{"compound": "baddeleyite TiO₂", "method": "r2SCAN", "shear modulus [GPa]": 99, "Young's modulus [GPa]": 251, "lab value": "TiO2 (phase not stated): Young's modulus 280 GPa (typical, dense ceramic); TiO2 (rutile, P42/mnm): shear modulus 112.4 GPa (ultrasonic)"}
{"compound": "TlPbCuSiO4", "space_group": "P21/c", "system": "temperature: 300", "method": "HSE06", "lattice thermal conductivity along c at 300 K by the Boltzmann equation in HSE06 [W/(m K)]": 0.34}
{"compound": "Nb₂ON₂F", "space_group": "Fmmm, No. 69", "method": "r2SCAN", "width of the clear window above the lowest plasmon [eV]": 0.00, "width of the hyperbolic range of photon energy [eV]": 1.21, "chroma C*": 8, "lightness L*": 51, "redness a*": -1, "yellowness b*": -8}
{"compound": "kesterite-type Cu₂ZnSiTe₄", "system": "temperature: 300", "method": "Boltzmann equation in PET-MAD, on a structure that the potential relaxed and DFT didn't", "share of the lattice thermal conductivity that is tunnelling between modes at 300 K by the Boltzmann equation in a learned potential [%]": 0.81, "share of the heat-carrying phonons' scattering that is by four-phonon collisions at 300 K by the Boltzmann equation in a learned potential [%]": 12.9, "free path beyond which half of the heat is carried at 300 K by the Boltzmann equation in a learned potential [nm]": 174.5, "lattice thermal conductivity along a at 300 K by the Boltzmann equation in a learned potential [W/(m K)]": 9.03, "lattice thermal conductivity along b at 300 K by the Boltzmann equation in a learned potential [W/(m K)]": 9.03, "lattice thermal conductivity along c at 300 K by the Boltzmann equation in a learned potential [W/(m K)]": 9.43}